tetragonal GaGe$_2$Sb (I-42d) | LDA | volume: 25.1 Å3/atom
orthorhombic PtSbTe (Pmn2$_1$) | r2SCAN+SOC | volume: 25.1 Å3/atom